DFT results

CoFe, (110) film, about 12 Å thick, with Ti for the outermost Fe; LDA; density of states within about 0.2 eV of the Fermi energy: 1.063 states/eV per atom; spin polarisation in the vicinity of the Fermi level: -33.64 %; largest atomic spin magnetic moment: 2.531 μ_B